We ran PBEsol on GaAl3As2Sb2 (P3m1) and found that its heat of formation is -0.21 eV/atom.